Calculated properties

- (100) Ti7TaC8 surface in Fm-3m, slab: large: RPBE hydrogen adsorption energy calculated with the RPBE functional -0.31 eV
- RhO2 in Pa-3, (111) surface, slab: large: RPBE hydrogen adsorption energy calculated with the RPBE functional -1.44 eV
- (11-20) HgMo3Te3 surface in P63/m: RPBE hydrogen adsorption energy calculated with the RPBE functional 0.70 eV, RPBE-calculated adsorption energy E_ads for OH 1.39 eV, E_ads(H) − E_ads(OH) (RPBE) -0.69 eV
- (311) Mg2FeTi3N6 surface in C2/m, slab: large: RPBE hydrogen adsorption energy calculated with the RPBE functional -0.54 eV, RPBE-calculated adsorption energy E_ads for OH 0.80 eV, E_ads(H) − E_ads(OH) (RPBE) -1.34 eV
- (001) ZrCo2Si2 surface in I4/mmm: RPBE hydrogen adsorption energy calculated with the RPBE functional -0.35 eV
- (100) half-Heusler ZrCoSb surface: RPBE hydrogen adsorption energy calculated with the RPBE functional -0.68 eV
- (112) TaMnGa2Al4 surface in P4/mmm, slab: large: RPBE hydrogen adsorption energy calculated with the RPBE functional -0.21 eV
- Nb4N5 in I-4m2, (001) surface, slab: large: RPBE hydrogen adsorption energy calculated with the RPBE functional -0.94 eV, RPBE-calculated adsorption energy E_ads for CO -0.46 eV, E_ads(H) − E_ads(CO) (RPBE) -0.48 eV
- Ba2NdReO6 in C2/m, (011) surface: RPBE hydrogen adsorption energy calculated with the RPBE functional -0.45 eV
- (10-10) MnCoSb2 surface in P-3m1, slab: large: RPBE hydrogen adsorption energy calculated with the RPBE functional -0.38 eV, sulfur adsorption energy calculated with the RPBE functional -0.87 eV, difference in energy of adsorption (H minus S) at the GGA-RPBE level 0.50 eV
- (112) NbNiPt2 surface in I4/mmm: RPBE hydrogen adsorption energy calculated with the RPBE functional -0.36 eV
- (100) Ni3ZnB surface in Pm-3m, slab: large: RPBE hydrogen adsorption energy calculated with the RPBE functional -0.30 eV, chlorine adsorption energy calculated with the RPBE functional -1.35 eV, difference in energy of adsorption (H minus Cl) at the GGA-RPBE level 1.04 eV
- (100) Zr4CN3 surface in Pm-3m, slab: large: RPBE hydrogen adsorption energy calculated with the RPBE functional 0.02 eV
- (001) ScTa2WC4 surface in P4/mmm: RPBE hydrogen adsorption energy calculated with the RPBE functional -0.02 eV, nitrogen adsorption energy calculated with the RPBE functional -0.22 eV, difference in energy of adsorption (H minus N) at the GGA-RPBE level 0.20 eV
- (010) Co2Ni9 surface in Cmcm: RPBE hydrogen adsorption energy calculated with the RPBE functional -0.39 eV, RPBE-calculated adsorption energy E_ads for OH -0.18 eV, E_ads(H) − E_ads(OH) (RPBE) -0.21 eV
- (100) Au8Ge5P11 surface in P1, slab: large: RPBE hydrogen adsorption energy calculated with the RPBE functional -0.48 eV, chlorine adsorption energy calculated with the RPBE functional -0.39 eV, difference in energy of adsorption (H minus Cl) at the GGA-RPBE level -0.09 eV